Simulation summary

MACE-MPA-0 (machine-learned potential) run on W2Ta2CN3 (P3m1), (11-20)-oriented surface, 5.8 Å film finished: surface energy = 2.17 J/m2